- Co2TeSeS2 (P2_1, monoclinic), superlattice period 2 + 2: DFT-r2SCAN β of the conventional cell 90.53 °